Calculated properties

With HSE06, we obtain for Al2BNAsP (#8) a mean nearest-neighbour (NN) separation for arsenic of 2.120 angstrom.